We ran harmonic transition-state theory on r2SCAN+rVV10//rev-vdW-DF2 on the reaction Rh(hfac)(CO)2* → Rh(CO)2* + hfac* on Rh(211) precovered with 4.5 Si per nm² (1.78 nm² cell, hfac: hexafluoroacetylacetonate) (remark: the same calculation in rev-vdW-DF2 missed its lab check on clean surfaces' barriers; DFT didn't follow the whole path; the slab's lower magnetic state isn't used; may be too fast, as any rise to the separated fragments isn't counted) and found that its 200 °C forward rate constant, log10(k/s⁻¹) is 7.3, its 300 °C forward rate constant, log10(k/s⁻¹) is 8.2, its 400 °C forward rate constant, log10(k/s⁻¹) is 8.9 and its base-10 logarithm of the reactive sticking coefficient at 300 °C is 0.0. We ran harmonic transition-state theory on rev-vdW-DF2 on dissociation of adsorbed Ir(CH<sub>2</sub>CH)(acac) into adsorbed Ir(CH<sub>2</sub>CH) and adsorbed acetylacetonate on the (100) surface of Ir (acac: acetylacetonate) (remark: this method missed its lab check on barriers) and found that its 200 °C forward rate constant, log10(k/s⁻¹) is 4.5, its 300 °C forward rate constant, log10(k/s⁻¹) is 6.2, its 400 °C forward rate constant, log10(k/s⁻¹) is 7.4 and its log10 of the reverse rate constant in s⁻¹ at 300 °C, per site at unit coverages is 6.3.